Computed values

formula & symmetry & method & volume per atom [Å³/atom] \\
\hline
MnIn₁₄GeTe₈Se₁₆ & Cm, no. 8 & r2SCAN+rVV10 & 33.2 \\
Ni₅IrTe₄ & Pm, no. 6 & r2SCAN & 17.9 \\
Ca2Ru2Al2B & I4/mmm & r2SCAN & 19.4 \\
BaCa2Ru2O7 & P42/mnm & r2SCAN+rVV10 & 12.7 \\